Calculated properties

At the PBEsol level, CsCNS (#62) (strained +2.4% in shear between [010] and [001]) (remark: without LO-TO splitting) shows a top zone-centre optical mode of 2067 1/cm.
At the SevenNet-l3i5 (machine-learned potential) level, SrC2N2O2 (C2/c) shows a V/N of 15.4 Å3/atom.
At the PET-OMat-S (machine-learned potential) level, Li$_{7}$Mn$_{4}$CoO$_{12}$ (#5) (under biaxial strain of +2% in the (001) plane) (remark: not the ground state) shows a strain-induced change in total energy of 6.645 meV atom⁻¹ and an average in-plane normal stress (+ tensile, − compressive) of 5.837 GPa.
According to PET-OMat-S+D3(BJ) (machine-learned potential), ZnZrI6 (R3) has a Voigt–Reuss–Hill shear modulus of 8.09 GPa, a Young's modulus E in the Hill approximation of 20.07 GPa, a C$_{11}$ of 28.65 GPa, a C$_{12}$ of 12.81 GPa, a C$_{13}$ of 3.23 GPa and a C$_{33}$ of 23.33 GPa.
At the PBEsol level, Ti$_{2}$ZrVSi$_{4}$ (#47) (at the lattice parameters of Ti$_{2}$TaVSi$_{4}$) shows a density of states N(E) averaged over approximately E$_{F}$ ± 0.2 eV of 0.532 states/eV per atom.
According to PET-OMat-S (machine-learned potential), hcp Au (remark: without LO-TO splitting) has a top zone-centre optical mode of 135 1/cm.
According to PBE, Hf3ZrO8 (Immm) has a V/N of 12.8 Å3/atom.
According to LDA, ordered Cd$_{0.8}$Hg$_{0.2}$Se (#119) has a V/N of 28.0 Å3/atom.
According to r2SCAN, La$_{2}$ScAlO$_{6}$ (#87) (under biaxial strain of -0.8% in the (001) plane) has a hole conductivity effective mass (directional harmonic mean) of 1.071 m_0, a strain-induced change in total energy of 1.789 meV atom⁻¹ and an average in-plane normal stress (+ tensile, − compressive) of -2.712 GPa.
According to PBE+U, Li$_{3}$Fe$_{2}$NiO$_{6}$ (#12) has a net magnetization of 0.92 μB/atom.
At the PBE level, CsP4F13 (I-4) shows a ΔE$_{f}$ of -2.40 eV atom⁻¹.
According to LDA, SrSc$_{2}$NbO$_{6}$ (#155) has a ΔE$_{f}$ of -3.23 eV atom⁻¹.
According to PBE, TeMoO6 (P4/mmm) (remark: doubtful) has a density of states N(E) averaged over approximately E$_{F}$ ± 0.2 eV of 0.138 states/eV per atom.
According to PBE+U, NaNiTeO$_{4}$ (#74) has a net magnetization of 0.00 μB/atom.
At the PBEsol level, TaNbSb$_{2}$O$_{10}$ (#6) shows a ΔE$_{f}$ of -2.01 eV atom⁻¹.
According to PBEsol, In$_{2}$Al$_{3}$P$_{2}$As$_{3}$ (#160) (2 GPa) has a calculated band-gap energy of 0.76 eV.